{"compound": "hcp Ag", "space_group": "P63/mmc", "system": "(0001) surface, 19.1 Å film", "experimental value": "Ag (Fm-3m): mean surface energy 1.14 J/m² (crystal-vapour)", "method": "PW91", "γ_surf [J/m²]": 0.88}
{"compound": "ordered SnS₀.₅Te₀.₅", "space_group": "Cm, no. 8", "system": "(010) surface, d_slab = 4.3 Å", "method": "PBEsol", "CBM depth below vacuum [eV]": 3.68}
{"compound": "ordered Ge₀.₅Si₀.₅O₂", "space_group": "Cmmm, no. 65", "method": "PBEsol", "ΔHf [eV per atom]": -2.26}
{"compound": "Hf3Si2", "space_group": "P4/mbm", "system": "(100) surface, 3.5 Å film", "method": "r2SCAN", "average nearest-neighbor distance [Å]": 2.622, "slab thickness between the outermost nuclei [Å]": 2.096, "separation of the closest pair of atoms [Å]": 2.419}
{"compound": "Hf₂Zr₃TaN₆", "space_group": "P3m1, no. 156", "method": "PET-MAD-S 1.6 (machine-learned potential)", "elastic stiffness constant C44 [GPa]": 154.1, "Poisson's ratio (Voigt–Reuss–Hill average)": 0.191}
{"compound": "NaYAsBr", "space_group": "P4/mmm", "system": "neutral Br vacancy, 32-atom cell, from the pure elements", "method": "MACE-MPA-0 (machine-learned potential)", "ΔEf [eV]": 3.52}
{"compound": "ThAl₂Pt", "space_group": "Cmcm, no. 63", "method": "r2SCAN+SOC", "DOS within ~0.4 eV of EF [states/eV per atom]": 0.556}
{"compound": "ordered Mg₀.₅Zn₀.₅O", "space_group": "R-3m, no. 166", "system": "oxygen-site fluorine, -1.5% biaxial strain in the (0001) plane (cubic {111}), 1 in 26 substituted", "method": "PBEsol", "energy of substitution [eV]": 1.19}
{"compound": "gamma-MoC", "system": "(11-20) surface, d_slab = 5.8 Å", "method": "PBE", "average nearest-neighbor distance [Å]": 2.092, "slab thickness between the outermost nuclei [Å]": 4.157, "separation of the closest pair of atoms [Å]": 2.029}
{"compound": "B2 CoAl", "space_group": "Pm-3m", "system": "(110) surface, 6.0 Å film", "method": "r2SCAN", "DOS within ~0.2 eV of EF [states/eV per atom]": 0.738}
{"compound": "InTe", "space_group": "R3m, no. 160", "system": "atomically thin sheet, 3 monolayers", "method": "HSE06@PBE", "remark": "doubtful", "CBM depth below vacuum [eV]": 3.94}
{"compound": "ordered Si₀.₅Ge₀.₅", "space_group": "Imm2, no. 44", "system": "(010) surface, film thickness: 5.9 Å, termination: H", "experimental value": "Si0.5Ge0.5 (alloy, amorphous): optical gap 1.45 eV (film, hydrogenated a-Si,Ge:H, about 50 at.% Ge, glow discharge, Tauc plot)", "method": "HSE06@PBE", "computed bandgap energy [eV]": 2.10}
{"compound": "Na₄SnS₄", "space_group": "P-42₁c, no. 114", "system": "(001) surface, d_slab = 3.5 Å", "method": "PBE", "CBM depth below vacuum [eV]": 3.04}
{"compound": "SrPbTi₂O₆", "space_group": "P4mm, no. 99", "method": "PBEsol", "remark": "doubtful: the cell is unstable against strain in DFT", "elastic stiffness constant C11 [GPa]": 311.4, "elastic stiffness constant C12 [GPa]": 99.15, "elastic stiffness constant C13 [GPa]": 88.28, "elastic stiffness constant C33 [GPa]": 133.8, "elastic stiffness constant C44 [GPa]": -109.7}
{"compound": "Na₂BaSi₄", "space_group": "Ima2, no. 46", "system": "sodium-site magnesium (13-fold site), substitution level 1/8", "method": "SevenNet-0+D3(BJ) (machine-learned potential)", "energy of substitution [eV]": 0.70}
{"compound": "LiGa3", "space_group": "Pm-3m", "system": "(111) surface, 4.6 Å film", "method": "PBE", "remark": "doubtful", "DOS within ~0.2 eV of EF [states/eV per atom]": 0.395}
{"compound": "HfTiZr₂O₈", "space_group": "Fmm2, no. 42", "system": "oxygen-site phosphorus (4-fold site), substitution level 1/16", "method": "r2SCAN", "cell parameter a [Å]": 7.236, "b [Å]": 7.480, "cell length c [Å]": 10.86, "average distance from the impurity site to its closest neighbour [Å]": 2.374, "ΔV_atom/V_atom [%]": 9.099}
{"compound": "ordered Sn₀.₃₇₅Si₀.₁₂₅Ge₀.₅", "space_group": "Fmm2, no. 42", "method": "AM05", "volume [A^3/atom]": 27.0}
{"compound": "Hf₂S", "space_group": "P6₃/mmc, no. 194", "system": "(10-10) surface, d_slab = 5.8 Å", "method": "PBEsol", "electron work function [eV]": 4.02}
{"compound": "Pb4CdTe5", "space_group": "I4/m", "system": "(110) surface, 14.2 Å film", "method": "r2SCAN", "CBM depth below vacuum [eV]": 3.75}
{"compound": "WSeTe", "space_group": "Pm, no. 6", "system": "atomically thin sheet, 2 monolayers", "method": "LDA", "computed bandgap energy [eV]": 1.10}
{"compound": "GaAlPSb", "space_group": "P3m1, no. 156", "system": "neutral phosphorus on the gallium site, supercell size: 36 atoms, reference: pure elements", "method": "LDA", "remark": "doubtful: it includes the strain energy of another functional's geometry", "ΔEf [eV]": 1.97}
{"compound": "Cu₃CdAl₈", "space_group": "Cmmm, no. 65", "system": "copper-site gold (site 2 of 2), substitution level 1/6", "method": "PBEsol", "energy of substitution [eV]": -0.80}
{"compound": "WSe2", "system": "Nb substituting for W in a sheet, 25% Nb", "method": "LDA", "electron work function [eV]": 5.66}